GaAl2As3 [Pmn2_1] / PBEsol / lowest optical-branch frequency at the BZ center (negative for an imaginary mode): 58.51 cm-1
Co2Ge3O8(110) [C2/m], 14.7 Å thick layer / r2SCAN / surface energy σ: 1.23 J m⁻²
Nb2Ru2Al [C2/m] / optB88-vdW / electronic DOS in a window of about ±0.4 eV centered on the Fermi energy: 0.855 states/eV per atom
Hf2TaSe3Te3 [P3m1], neutral Se vacancy (site 2 of 3), 36-atom cell, from the pure elements / r2SCAN+D3(BJ) / defect formation enthalpy ΔHf: 4.39 eV
rock-salt ScS [Fm-3m], point defect Re_{Sc}, site fraction 1/16 / r2SCAN (remark: doubtful) / substitution energy: 4.98 eV
MnCo2CuN [P2/m], point defect Cd_{Cu}, site fraction 1/6 / r2SCAN / substitution energy: 0.14 eV
Sc8FeCu2 [C2/m], (110) surface, 13.4 Å film / r2SCAN / avg. NN distance rNN: 2.570 angstrom / film thickness (nucleus to nucleus): 12.86 angstrom / min. internuclear distance: 2.413 angstrom
Bi2SSe2(001) [Pnma], 11.5 Å thick layer / HSE06 / calculated energy gap: 1.83 eV